Computed values

Q: What does LAK on r2SCAN geometries give for a Ga atom (bonded to 4 O; 2.87 Å from the defect) at interstitial H (charge -1; as H on metal; nearest metals Zn at 1.7 Å, In at 1.9 Å, Zn at 2.7 Å, Ga at 2.9 Å and Zn at 3.4 Å) in amorphous In-Ga-Zn oxide (In:Ga:Zn = 1:1:2) (remark: such values missed their lab check; a learned potential made the glass; usually not the lowest form at this charge; includes a lasting rearrangement of the glass)?
A: The ⁷¹Ga quadrupole coupling constant (C_Q) is 14.4 MHz.

Q: What does r²SCAN give for a Ga atom (bonded to 5 O at 1.86 to 2.06 Å) in a-Ga2O3 (defect-free, quenched sample 2) (remark: such values missed their lab check; a learned potential made the glass)?
A: The ⁷¹Ga quadrupole coupling constant (C_Q) is 7.0 MHz and the asymmetry parameter η of the electric field gradient tensor is 0.31.

Q: What does r²SCAN give for a Ga atom (neighbours O at 1.87, 1.88, 2.03 and 2.08 Å; H at 1.56 Å; nearest metal Ga at 2.90 Å; 1.56 Å from the defect) at an O vacancy holding one H (charge -1; as H on metal; the missing O was bonded to 3 Ga; nearest metals Ga at 1.5 Å, Ga at 1.6 Å, Ga at 2.1 Å, Ga at 2.7 Å and Ga at 3.4 Å) in a-In–Ga–Zn–O with cation ratio In:Ga:Zn = 1:4:1 (remark: such values missed their lab check; a learned potential made the glass; metals trap two of the electrons, and in HSE06 such forms are almost never as stable as charge +1)?
A: The ⁷¹Ga quadrupole coupling constant (C_Q) is 36.5 MHz and the asymmetry parameter η of the electric field gradient tensor is 0.65.

Q: What does LAK on r2SCAN geometries give for a Ga atom (bonded to 5 O at 1.81 to 2.28 Å) in low-density non-crystalline InGaZnO4 (mass density 5.53 g/cm³) (defect-free, quenched sample 7) (remark: such values missed their lab check; a learned potential made the glass)?
A: The ⁷¹Ga quadrupole coupling constant (C_Q) is -16.9 MHz.